Computed values

PbCd3S4 (Pm), +0.75% biaxial strain in the (001) plane by LAK -> directional harmonic mean hole mass ⟨1/mh*⟩⁻¹ 0.915 m_e, total energy per atom referenced to zero strain 0.606 meV/atom, mean in-plane stress (negative in compression) 0.470 GPa
potassium pentaselenide (K₂Se₅) (C2/m), pressure: 1 GPa by r2SCAN -> directional harmonic mean hole mass ⟨1/mh*⟩⁻¹ 0.422 m_e
strontium metatantalate (SrTa₂O₆) (P3̄1m) by PBEsol (remark: doubtful) -> directional harmonic mean hole mass ⟨1/mh*⟩⁻¹ 4.288 m_e
Al₆AsP₅ (Cm), +2% uniaxial deformation along [001] by LAK -> directional harmonic mean hole mass ⟨1/mh*⟩⁻¹ 0.376 m_e
magnesium diphosphate (Mg₂P₂O₇) (P2₁/c) by PBEsol+U -> directional harmonic mean hole mass ⟨1/mh*⟩⁻¹ 3.106 m_e
Rb2CaMgSb2 (P-4m2), -1% uniaxial strain along [001] by r2SCAN (remark: doubtful) -> directional harmonic mean hole mass ⟨1/mh*⟩⁻¹ 0.896 m_e
SrAuO₂ (C2/m), -1.5% uniaxial deformation along [010] by PBEsol (remark: doubtful) -> directional harmonic mean hole mass ⟨1/mh*⟩⁻¹ 1.339 m_e
SnWO₅ (C2) by PBEsol -> directional harmonic mean hole mass ⟨1/mh*⟩⁻¹ 2.990 m_e
H4GeNBr3 (R3) by rev-vdW-DF2 (remark: doubtful: it relaxed to a cell whose proportions differ from the given one's by over 8%) -> directional harmonic mean hole mass ⟨1/mh*⟩⁻¹ 0.187 m_e, GH 6.77 GPa, isotropic Young's modulus in the Voigt–Reuss–Hill (VRH) scheme 16.94 GPa, elastic constant C11 31.73 GPa, elastic constant C12 13.62 GPa
RbNa₂Au₃BiP (R3m) by r2SCAN -> directional harmonic mean hole mass ⟨1/mh*⟩⁻¹ 0.206 m_e
NaSrHgBi (F4̄3m), under biaxial strain of -3% in the (001) plane by mTASK -> directional harmonic mean hole mass ⟨1/mh*⟩⁻¹ 0.235 m_e
PbIn₂SnO₆ (R3̄), pressure: 3 GPa by LDA (remark: doubtful) -> directional harmonic mean hole mass ⟨1/mh*⟩⁻¹ 1.549 m_e